Simulation summary

crystal, symmetry, system, theory, remark, substitution energy [eV]
Zr5Si3, Fmmm, "Ge substituting for Si (9-fold site), sublattice concentration 1/12", PET-OMat-S (machine-learned potential), -, 0.26
monoclinic zirconium dioxide, -, "Cd substituting for Zr, sublattice concentration 1/8", mBEEF, doubtful: it includes the strain energy of another functional's geometry, 11.45
SrAu2ZnSn, I-4m2, "Cu substituting for Zn, sublattice concentration 1/5", SevenNet-0 (machine-learned potential), -, 0.35
HgZn2S3, R3m, "Mg substituting for Zn (site 1 of 2), sublattice concentration 1/8", r2SCAN, -, -1.36
Y6Bi2Sb3Te, P-1, "W substituting for Sb (site 1 of 2), 1 in 9", r2SCAN+SOC, doubtful: it includes the strain energy of another functional's geometry, 7.18
BaHfAs2O8, P-3, "Ge substituting for As, 1 in 6", PBEsol, -, 0.98
Ti3HfCN3, Pm-3m, "Zr substituting for Hf, 1 in 4", PBEsol, -, 0.15
ordered Mg0.75Hg0.25S, Cmmm, "As substituting for S (next to 2 Hg and 4 Mg), sublattice concentration 1/16", PBEsol, -, 2.31